{"formula": "CsLuO2", "sg": "P63/mmc", "xc": "HSE06", "net magnetization [μB/atom]": 0.00}
{"formula": "rhombohedral Li4Ni2Pt3Ge", "sg": "R-3m", "xc": "r2SCAN", "bulk modulus [GPa]": 126}
{"formula": "rhombohedral Tm2Ag5In", "sg": "R-3m", "xc": "PBE", "formation energy from the elements [eV/atom]": -0.29}
{"formula": "monoclinic Li2RuO3 (lithium ruthenate)", "sg": "C2/m", "xc": "r2SCAN", "formation energy from the elements [eV/atom]": -1.71}
{"formula": "cubic Hf3InN", "sg": "Pm-3m", "xc": "r2SCAN", "net magnetization [μB/atom]": 0.00}
{"formula": "trigonal LuGaTeO6", "sg": "P312", "xc": "r2SCANh", "net magnetization [μB/atom]": 0.00}
{"formula": "monoclinic KNa4BiO5", "sg": "C2/m", "xc": "r2SCAN+rVV10", "shear modulus of elasticity [GPa]": 31, "tensile modulus [GPa]": 75}
{"formula": "IrVF6", "sg": "R-3", "xc": "r2SCAN+U", "theoretical minimum vertical gap between the valence and conduction bands [eV]": 1.48}
{"formula": "hexagonal BiTeBr (bismuth tellurobromide)", "sg": "P63mc", "xc": "r2SCAN+D4", "mean atomic volume [A^3/atom]": 35.6}
{"formula": "triclinic Ag3Ti2F14", "sg": "P-1", "xc": "r2SCAN+U", "mean atomic volume [A^3/atom]": 18.2}
{"formula": "Na2Pb2O3", "sg": "I213", "xc": "r2SCAN", "formation energy from the elements [eV/atom]": -1.36}
{"formula": "orthorhombic LiBaBiS3", "sg": "Cmcm", "xc": "PBE", "theoretical energy gap [eV]": 1.62}